DFT results

| compound | symmetry | functional | shear modulus [GPa] | Young's modulus [GPa] |
|---|---|---|---|---|
| KNi3Si6 | P-3m1 | r2SCAN+rVV10 | 52 | 130 |
| rhombohedral Pd$_3$Se$_8$ | No. 148 | r2SCAN meta-GGA | 12 | 35 |